Simulation summary

crystal	space group	case	functional	remark	result
gas-phase reaction Hacac → CH3C(O)CHCCH2 + H2O	-	Hacac: acetylacetone (enol)	r2SCAN-D4//PBE0-D3(BJ)	the same calculation in ωB97M-V missed its lab check on main-group barriers	activation enthalpy at 298 K (one step) 367.6 kJ/mol
NbPdSi	Pnma	relaxed using the r2SCAN functional, b the shortest axis and c the longest	LAK + Boltzmann transport with a constant mean free path	the same calculation in r2SCAN missed its lab check	ordinary weak-field Hall coefficient at 295 K (negative if electron-like) (field along a) -2.67 ×10⁻¹⁰ m³/C; ordinary weak-field Hall coefficient at 295 K (negative if electron-like) (field along b) -3.75 ×10⁻¹⁰ m³/C; ordinary weak-field Hall coefficient at 295 K (negative if electron-like) (field along c) -1.96 ×10⁻¹⁰ m³/C; ordinary weak-field Hall coefficient at 295 K (negative if electron-like) (averaged over directions) -2.79 ×10⁻¹⁰ m³/C
gas-phase reaction Se(NMe2)2 + H2O → Se(NMe2)(OH) + HNMe2	-	-	PBE0-D3(BJ)	not checked against measurements	reaction enthalpy at 298 K 27.6 kJ/mol; reaction entropy at 298 K and 1 bar 36 J/(mol K)
amidinate ligand loss (Al(Me-amd)Cl* → AlCl* + Me-amd*) on the Al/Ni termination of NiAl(110)	-	Me-amd: N,N'-dimethylacetamidinate	harmonic transition-state theory on r2SCAN+rVV10//rev-vdW-DF2	the same calculation in rev-vdW-DF2 missed its lab check on barriers; no saddle was found on the path	log10 of the forward rate constant in s⁻¹ (200 °C) 7.1; log10 of the forward rate constant in s⁻¹ (300 °C) 8.2; log10 of the forward rate constant in s⁻¹ (400 °C) 8.8; log10 of the backward rate constant in s⁻¹ (300 °C, per site at unit coverages) 13.1
bare W(110)	-	reaction Mo(CO)6 → Mo(CO)5* + CO* at a full inhibitor layer of 3-hexyne (bound by hexyne → C6H9* + ½ H2; 3.4 per nm²), 1.48 nm² cell	rev-vdW-DF2//r2SCAN+rVV10	not checked against measurements; other bonds change too	reaction energy (from the separated reactants to the adsorbed products) 0.78 eV
TiBr$_{4}$(ads) → TiBr$_{3}$(ads) + Br(ads) on C54-TiSi$_{2}$(131) (Si/Ti termination, a < b < c)	-	-	harmonic transition-state theory on optB88-vdW//rev-vdW-DF2	the same calculation in rev-vdW-DF2 missed its lab check on barriers; it probably has a faster way to split	log10 of the forward rate constant in s⁻¹ (200 °C) 10.3; log10 of the forward rate constant in s⁻¹ (300 °C) 10.7; log10 of the forward rate constant in s⁻¹ (400 °C) 11.0; log10 of the backward rate constant in s⁻¹ (300 °C, per site at unit coverages) 1.6; log10 of the reaction probability per collision from the gas (300 °C) 0.0
the reaction MoH2Cp2* → MoHCp2* + H* on Mo/N-terminated β-Mo2N(001)	-	-	harmonic transition-state theory on optB88-vdW//rev-vdW-DF2	the same calculation in rev-vdW-DF2 missed its lab check on barriers; it probably has a faster way to split	log10 of the forward rate constant in s⁻¹ (200 °C) 8.9; log10 of the forward rate constant in s⁻¹ (300 °C) 9.7; log10 of the forward rate constant in s⁻¹ (400 °C) 10.3; log10 of the backward rate constant in s⁻¹ (300 °C, per site at unit coverages) 10.9; log10 of the reaction probability per collision from the gas (300 °C) 0.0
CH3I adsorbed on Ni-terminated δ-Ni2Si(100) (axes b < a < c)	-	-	detailed balance with unit sticking on rev-vdW-DF2	this method missed its lab check on binding energies	log10 of the desorption rate constant in s⁻¹ (200 °C) 4.0; log10 of the desorption rate constant in s⁻¹ (300 °C) 5.9; log10 of the desorption rate constant in s⁻¹ (400 °C) 7.3